Simulation summary

| compound | case | method | remark | mean Bader charge (added O bonded to 1 H and 1 Si) [e] | mean O-Si bond length (added O bonded to 1 H and 1 Si) [Å] | mean O-H bond length (added O bonded to 1 H and 1 Si) [Å] |
|---|---|---|---|---|---|---|
| 4H-SiC(0001), with one H on each top Si atom, after adsorbing 1.0 O per nm² | 0.98 nm² surface cell | r2SCAN+rVV10 | on the hexagonally stacked one of this polytype's two terraces | -1.44 | 1.645 | 0.960 |